DFT results

Q: What does r2SCAN+rVV10 on rev-vdW-DF2 geometries give for an ordered monolayer of the phosphonic acid C10H6F17O3P (R-PO(OH)2 → RPO3H* + ½ H2, R = 1H,1H,2H,2H-perfluorodecyl) on clean Cu(110) (molecules packed at 3.19 per nm², 2 to a cell) (remark: not checked against measurements)?
A: The φ (uncoated substrate) is 4.56 eV.